monoclinic (P21/c) ZrO2 with Ce on 12.5% of the cation sites, clamped to the polar phase's (001) plane at 0% biaxial strain, in its own lowest orientation, one quasi-random Zr28Ce4O64 cell
functional: r²SCAN+rVV10
mean Born charge of cerium: 5.57 e
mean Born charge of zirconium: 5.36 e
mean Born charge of oxygen: -2.69 e